Calculated properties

ZrGeO4 [C2/m]
functional: PBEsol
lowest zone-center optical phonon frequency (negative if imaginary): 86.61 cm-1